formula, case, method, remark, "B vib. freq. (lowest of 3, fixed host) [cm^-1]", "B local vibrational mode (LVM) frequency (middle of three, fixed host) [cm^-1]", "vibrational frequency ν_max of B (highest of 3 modes, fixed host) [cm^-1]"
one additional B atom incorporated in an amorphous Ti42Si8N50 matrix, "in one cell, at the highest saddle of the easiest endless path, with nearby atoms N 1.50, N 1.52, Ti 2.13, Ti 2.13, Ti 2.27, Ti 2.34, Ti 2.47, Ti 2.65 Å away", r2SCAN, "a learned potential made the glass; no mode is imaginary here, as the unstable one also moves the host", 552, 696, 894